Calculated properties

a single Sb adatom at an A step (with a square microfacet) of Pt(111)
functional: transition-state theory on PBEsol
remark: the same calculation in r2SCAN+rVV10 missed its lab check on barriers
rate constant k(25 °C) per path for terrace hops: 6e+07 s⁻¹
rate constant k(100 °C) per path for terrace hops: 5.1e+08 s⁻¹
rate constant k(250 °C) per path for terrace hops: 5.7e+09 s⁻¹
rate constant k(400 °C) per path for terrace hops: 2.2e+10 s⁻¹